First-principles data

An interstitial lithium atom (Li_{i}) in magnesium tin selenide (Mg25SnSe27) in Cm, no. 8 was studied in r2SCAN+rVV10 (remark: may include the filling of a band), where its Li–host binding energy for a single guest atom equals 2.59 eV and its insertion voltage V_ins (one Li atom added) equals 2.59 V.